Calculated properties

formula & space group & case & method & E − E$_{ref}$ (RPBE, ref: lower-energy structure in the trial report) [meV/atom] \\
\hline
BaAu2Zn3 & C2/m & compare: structure & RPBE against the same structure relaxed again & 31 \\
hexagonal PrPdZn & P$\bar{6}$2m, #189 & compare: structure & RPBE against the same structure relaxed again & 5 \\
calcite LuBO$_3$ & - & compare: structure & RPBE against the same structure relaxed again & -22 \\